{"formula": "beta-Ga2O3", "case": "C_{O}–Ca_{Ga} center, charge 0, spin 1/2, on the O site with 3 Ga at a mean 1.91 Å and the Ga site with 6 O at a mean 2.00 Å, about C1 symmetry, nucleus: Ga with 6 O at 1.90 to 2.08 Å, 4.45 Å from the atom with the most spin", "xc": "PBEsol on HSE06 geometries", "remark": "the isotropic part lacks core polarization", "isotropic hyperfine parameter a(⁶⁹Ga) [MHz]": 34.8, "⁶⁹Ga anisotropic hyperfine parameter b (A∥ = a + 2b) [MHz]": 1.53}
{"formula": "GaN", "case": "Ir_{i}, charge 0, spin 1/2, about Cs symmetry, nucleus: Ga with 4 N at 1.95 to 1.99 Å and 1 Ir at 2.58 Å, 2.58 Å from the atom with the most spin, mean of 2 alike", "xc": "PBEsol on HSE06 geometries", "remark": "the isotropic part lacks core polarization", "isotropic hyperfine parameter a(⁶⁹Ga) [MHz]": -13.4, "⁶⁹Ga anisotropic hyperfine parameter b (A∥ = a + 2b) [MHz]": 0.61}